Computed values

BLYP+D3(BJ)-ATM predicts that Sr2PtH4 (I4/mmm) (remark: without LO-TO splitting) has a highest Γ-point phonon frequency of 2023 cm^-1. optB86b-vdW predicts that monoclinic Sr$_{2}$CN$_{2}$BrI (Cm) has a m$_{e}$* of 0.41 m_0. DFT (r2SCAN) gives tetragonal SnHfO$_{4}$ (I-4m2) (+1.6% equibiaxial strain in (110)) a strain perpendicular to the (110) plane of -1.956 %. PET-MAD-S 1.6 (machine-learned potential) gives Ra2YMoO6 (Fm-3m) (-1.5% biaxial strain in the (001) plane) (remark: without LO-TO splitting) a highest Γ-point phonon frequency of 681 cm^-1. PET-MAD-S 1.6 (machine-learned potential) gives cubic Zn$_{2}$Si (Fm-3m) a lowest ω$_{opt}$(Γ) (< 0 if imaginary) of 128.8 cm^-1. PBEsol+U predicts that tetragonal ZnMgGeS$_{4}$ (I-4) (uniaxially strained by +2.4% along [110]) has a calculated energy gap of 2.33 eV. hybrid DFT (HSE06) predicts that RbNaBr2 (R-3m) has a m$_{e}$* of 0.36 m_0. PET-OMAD-S (machine-learned potential) predicts that BaAg2Sn2 (I4/mmm) (-1.5% biaxial strain in the (100) plane) has a lowest ω$_{opt}$(Γ) (< 0 if imaginary) of -32.28 cm^-1. PET-OMAD-S (machine-learned potential) gives monoclinic In$_{2}$HgCu$_{2}$SeS$_{4}$ (Cm) a Hill shear modulus of 20.59 GPa, a polycrystalline Young's modulus (Hill) of 55.93 GPa, a highest phonon frequency at q = 0 for the cell used in the calculation of 321.7 cm^-1, a formation energy referenced to the Cm phases of Cu$_{2}$HgIn$_{2}$S$_{5}$ and Cu$_{2}$HgIn$_{2}$Se$_{5}$ of 4.270 meV atom⁻¹, a Voigt-Reuss-Hill Poisson ratio ν$_{VRH}$ of 0.358 and a speed of sound (longitudinal, polycrystalline) of 4.045 km/s. DFT (r2SCAN) predicts that rhombohedral GaInSc$_{3}$N$_{5}$ (R3m) has a ρ$_{calc}$ of 5.762 g/cm3, a nearest-neighbor distance averaged over all atoms of 2.225 Å, a unit-cell parameter a of 3.186 Å, a lattice parameter c of 38.30 Å and a mean distance between the gallium site and the 6 closest atoms of 2.183 Å. r2SCAN+D3(BJ)-ATM predicts that orthorhombic Ru$_{3}$Mo (Pmmn) has a volume per atom of 13.9 Å³ per atom. optPBE-vdW predicts that monoclinic Zn$_{2}$Mg$_{2}$Se$_{3}$Te (Cm) (remark: doubtful) has a hole eff. mass (directional harmonic avg.) of 0.289 m_0. r2SCANh gives Sr2CaBN3 (P4/mmm) a volume per atom of 16.6 Å³ per atom. PET-OMat-S (machine-learned potential) predicts that monoclinic AlAuCs$_{2}$H$_{6}$ (Cm) has a volume per atom of 22.4 Å³ per atom. rSCAN predicts that O1-nickel dioxide (P-3m1) ([1-100]–[0001] shear strain: +1.2%) has a calculated lowest direct bandgap of 1.590 eV. hybrid DFT (HSE06) gives tetragonal AuLaBaO$_{4}$ (I4mm) a formation energy per atom of -1.88 eV/atom. DFT-PBEsol gives monoclinic NbYSe$_{4}$ (C2/c) (remark: without LO-TO splitting) a highest Γ-point phonon frequency of 276 cm^-1. PBEsol+U gives rhombohedral NbAu$_{3}$SeTe$_{3}$ (R3m) a m$_{e}$* of 0.36 m_0. hybrid DFT (HSE06) predicts that orthorhombic Ti$_{3}$Te (Cmcm) has a calculated energy gap of 0.00 eV. DD-RSH-CAM predicts that AlNH2 (P3m1) (on the lattice of GaNH2) has a calculated lowest direct bandgap of 7.816 eV. PET-OMAD-S (machine-learned potential) predicts that Sn4BN3 (Pm-3m) has a K$_{0}$ of 163 GPa. revTPSS gives ZrTiPt (Imma) (remark: doubtful: it includes the strain energy of another functional's geometry) a formation energy per atom of -0.78 eV/atom. DFT (r2SCAN) gives Sn3PbS2Se2 (C2/m) a mean separation ⟨d⟩ between lead and its 6 closest neighbors of 3.012 Å and a mean separation ⟨d⟩ between tin and its 6 closest neighbors of 2.969 Å. DFT-PBEsol gives trigonal HfScMg (P3m1) a K$_{0}$ of 63 GPa.